Ge (Fd-3m) with Pb on 0.781% of the Ge sites (3.4×10²⁰ cm⁻³), periodic array of neutral dopants, at the undoped r2SCAN lattice by r2SCAN meta-GGA (remark: not checked against measurements) -> calculated strain-only band gap change ΔEg on doping -0.018 eV